Computed values

Calculations on RuCu2 (space group Immm) (keeping the AgCu2 lattice) with WC yield a density of states within about 0.2 eV of the Fermi level of 1.194 states/eV per atom, a mean Fermi velocity of 2.782 10⁵ m/s, a Drude plasma energy (mean over directions) of 5.152 eV and a resistivity times mean free path, ρλ (mean over directions) of 7.125 10⁻¹⁶ Ω m².
Calculations on Cu3In2Te2 (space group R-3m) with PBEsol yield a density of states within about 0.2 eV of the Fermi level of 0.258 states/eV per atom, a shear modulus (Hill average) of 21.53 GPa, a Young's modulus (Hill average) of 54.49 GPa, an elastic constant C11 of 55.46 GPa, an elastic constant C12 of 26.23 GPa and an elastic constant C13 of 26.14 GPa.
Calculations on SrMg2Sn2 (space group I4/mmm) with HSE06 yield a density of states within about 0.2 eV of the Fermi level of 0.367 states/eV per atom, a shear modulus (Hill average) of 3.84 GPa, a Young's modulus (Hill average) of 11.07 GPa, an elastic constant C11 of 36.74 GPa, an elastic constant C12 of 24.18 GPa and an elastic constant C13 of 34.89 GPa.
Calculations on HfTaNbSi6 (space group P2) with BEEF-vdW yield a density of states within about 0.2 eV of the Fermi level of 0.228 states/eV per atom.
Calculations on Mg2Sc6CO (space group Fm-3m) with r2SCAN yield a density of states within about 0.2 eV of the Fermi level of 0.889 states/eV per atom.
With HSE12, we obtain for HfAgSn (space group P63mc) (remark: doubtful: the k-mesh, or the interpolation on it, may be too coarse) a density of states within about 0.2 eV of the Fermi level of 0.333 states/eV per atom.
Calculations on FePdPt2 (space group P4/mmm) (under uniaxial strain of +1.5% in the [110] direction) with HSE06 yield a density of states within about 0.2 eV of the Fermi level of 0.409 states/eV per atom, a largest spin moment on one atom of 3.835 μB, an energy relative to the unstrained cell of 2.568 meV/atom and a uniaxial stress, positive in tension of 3.471 GPa.
With HSE12, we obtain for WTi2C3 (space group Cm) a density of states within about 0.2 eV of the Fermi level of 0.123 states/eV per atom.
Calculations on AuIn (space group P63/mmc) with LAK yield a density of states within about 0.2 eV of the Fermi level of 0.419 states/eV per atom and a mean Fermi velocity of 10.28 10⁵ m/s.
With r²SCAN+rVV10, we obtain for Ti5MoCo4 (space group P4/mmm) (-0.75% equibiaxial strain in (110)) a density of states within about 0.2 eV of the Fermi level of 0.952 states/eV per atom, an energy relative to the unstrained cell of 1.216 meV/atom and a mean in-plane stress, positive in tension of -2.150 GPa.
Calculations on EuGe2-type BaSi2 with LDA yield a density of states within about 0.2 eV of the Fermi level of 0.358 states/eV per atom and a mean Fermi velocity of 5.956 10⁵ m/s.
Calculations on Ta3W2Nb (space group P4/mmm) with HSE06 yield a density of states within about 0.2 eV of the Fermi level of 0.779 states/eV per atom.
Calculations on LaGd2In (space group P4/mmm) with PBEsol (remark: not the ground state) yield a density of states within about 0.2 eV of the Fermi level of 0.956 states/eV per atom, a mean Fermi velocity of 2.675 10⁵ m/s, a spin polarisation near the Fermi level of -19.29 % and a largest spin moment on one atom of 7.115 μB.
With LDA, we obtain for NbNiSi (space group I4/mmm) (keeping the ZrNiSi lattice) a density of states within about 0.2 eV of the Fermi level of 0.779 states/eV per atom.
Calculations on Ti3S2Se4 (space group P-3m1) with r2SCAN yield a density of states within about 0.2 eV of the Fermi level of 0.201 states/eV per atom.
Calculations on LaInC (space group P4/nmm) (keeping the LaInO lattice) with PBEsol (remark: doubtful) yield a density of states within about 0.2 eV of the Fermi level of 0.841 states/eV per atom.
With r2SCAN, we obtain for Lu3HfPd4 (space group Cm) (uniaxial [001] strain of +1.6%, laterally clamped) a density of states within about 0.2 eV of the Fermi level of 0.555 states/eV per atom, an energy relative to the unstrained cell of 2.675 meV/atom and a uniaxial stress, positive in tension of 2.535 GPa.
Calculations on Au2CdSnSeTe3 (space group Cm) with vdW-DF3-opt2 (remark: doubtful: the cells may differ in a second way, such as a distortion that only some of them made, so their differences needn't come from the stated change) yield a density of states within about 0.2 eV of the Fermi level of 0.098 states/eV per atom.
Calculations on Au4SnSiBi4 (space group Pm) (-0.75% equibiaxial strain in (001)) with OFR2 yield a density of states within about 0.2 eV of the Fermi level of 0.466 states/eV per atom.
Calculations on Ti2N (space group Cmcm) with HISS yield a density of states within about 0.2 eV of the Fermi level of 0.328 states/eV per atom.
With HSE06, we obtain for Ag4Al3 (space group Immm) (-1% equibiaxial strain in (001)) a density of states within about 0.2 eV of the Fermi level of 0.223 states/eV per atom, an energy relative to the unstrained cell of 1.287 meV/atom and a mean in-plane stress, positive in tension of -1.388 GPa.
With TPSS, we obtain for CaCuMgSi2 (space group I-4m2) (on the lattice of CaAgMgSi2) a density of states within about 0.2 eV of the Fermi level of 0.209 states/eV per atom.
Calculations on IrAg2Cu3 (space group P2/m) with BLYP yield a density of states within about 0.2 eV of the Fermi level of 0.649 states/eV per atom.
With mBEEF, we obtain for CaLaRh2 (space group Fm-3m) a density of states within about 0.2 eV of the Fermi level of 0.458 states/eV per atom and a mean Fermi velocity of 6.201 10⁵ m/s.
With r²SCAN+rVV10, we obtain for black P (space group Cmce) (+1.5% shear strain between [100] and [001]) a density of states within about 0.2 eV of the Fermi level of 0.013 states/eV per atom, an energy relative to the unstrained cell of 0.870 meV/atom and a shear stress of 0.942 GPa.
With r2SCAN, we obtain for PtAg2In (space group I-4m2) a density of states within about 0.2 eV of the Fermi level of 0.318 states/eV per atom, a mean Fermi velocity of 11.21 10⁵ m/s, a Drude plasma energy (mean over directions) of 7.929 eV, a Drude plasma energy (in the basal plane) of 7.643 eV, a Drude plasma energy (along c) of 8.473 eV and a resistivity times mean free path, ρλ (mean over directions) of 9.162 10⁻¹⁶ Ω m².
Calculations on K2NaAgF6 (space group Fm-3m) with SCAN (remark: doubtful: a missing or small moment may come from starting with too little spin, or none) yield a density of states within about 0.2 eV of the Fermi level of 0.907 states/eV per atom.
Calculations on MoGa2Al (space group I4/mmm) with PBEsol yield a density of states within about 0.2 eV of the Fermi level of 0.860 states/eV per atom, a mean Fermi velocity of 3.018 10⁵ m/s, a Drude plasma energy (mean over directions) of 4.412 eV, a Drude plasma energy (in the basal plane) of 3.901 eV, a Drude plasma energy (along c) of 5.288 eV and a resistivity times mean free path, ρλ (mean over directions) of 10.23 10⁻¹⁶ Ω m².
Calculations on Si5C3 (space group R3m) with r2SCAN yield a density of states within about 0.2 eV of the Fermi level of 0.151 states/eV per atom.
With TPSS, we obtain for FeB-type TiSi a density of states within about 0.2 eV of the Fermi level of 0.293 states/eV per atom.
With r2SCAN, we obtain for AgNiGaAl (space group P4mm) a density of states within about 0.2 eV of the Fermi level of 0.239 states/eV per atom, a mean Fermi velocity of 9.421 10⁵ m/s, a Drude plasma energy (mean over directions) of 7.142 eV, a Drude plasma energy (in the basal plane) of 7.056 eV, a Drude plasma energy (along c) of 7.310 eV and a resistivity times mean free path, ρλ (mean over directions) of 10.51 10⁻¹⁶ Ω m².
With HSE06, we obtain for LiAgIn2 (space group Fm-3m) a density of states within about 0.2 eV of the Fermi level of 0.266 states/eV per atom and a mean Fermi velocity of 14.14 10⁵ m/s.